DFT results

- orthorhombic CrPdO$_4$ in No. 65: r2SCAN mean atomic volume 10.1 Å³/atom
- hexagonal Nb$_2$CN in No. 187, neutral vacancy on the C sublattice (V$_\text{C}$) (site 2 of 2), simulation box of 48 atoms: r2SCAN+SOC average DOS within approximately ±0.4 eV of the Fermi level 0.427 states/eV per atom
- orthorhombic CuCo$_2$Ru$_3$(0 1 0) in No. 38, 3.9 Å thick: PBEsol magnetic moment per atom 0.39 μB per atom
- chalcopyrite silver aluminum diselenide, P at the Se position (P$_\text{Se}$), 1 out of 16: LDA (remark: doubtful: it includes the strain energy of another functional's geometry) substitution energy 1.49 eV
- tetragonal ordered Ge$_{0.25}$Si$_{0.75}$ in No. 115, Co at the Si position (Co$_\text{Si}$) (site 3 of 4), 1 out of 24: PBEsol (remark: doubtful: the moment doesn't fit the electron count, so bands are partly filled on this k-mesh) net spin magnetisation per cell 0.808 μ_B, largest atomic spin magnetic moment 0.399 μ_B
- rhombohedral Al$_3$Ga$_2$BN$_6$ in No. 146, Fe at the Ga position (Fe$_\text{Ga}$) (site 2 of 2), 1 out of 8: M08-SO computed largest E$_g$ near the Fermi energy 6.852 eV, computed occupied-unoccupied gap 6.852 eV, net spin magnetisation per cell 5 μ_B, largest atomic spin magnetic moment 4.159 μ_B
- rhombohedral W$_6$V$_7$ in No. 166: PET-OMat-S (machine-learned potential) mean atomic volume 14.7 Å³/atom
- rhombohedral RhCoF$_6$(11-20) in No. 148, 12.4 Å thick: HISS magnetic moment per atom 0.50 μB per atom